{"formula": "monoclinic HfO2", "case": "N_i, charge state 0, 3-fold coordinated O site, C1 symmetry", "xc": "PBEsol at r2SCAN's lattice", "N–O bond length at the defect [Å]": 1.396}
{"formula": "gas-phase dissociation SnCl3(NEtMe) → SnCl3 + NEtMe", "xc": "PBE0-D3(BJ)//ωB97X-D3(BJ)", "remark": "not checked against measurements", "bond cleavage energy at 0 K [eV]": 2.34}
{"formula": "beta-NiAl", "case": "Re_Al", "xc": "r2SCAN", "remark": "not checked against measurements", "isotropic elastic dipole (positive for lattice expansion) [eV]": 3.9}
{"formula": "cubic GaAs", "case": "Cu_Ga, charge state -2", "xc": "PBEsol", "shortest Cu–As distance around Cu (×4) [Å]": 2.34, "Cu–As stretching force constant for the 4 nearest As neighbors [eV/Å²]": 4.9}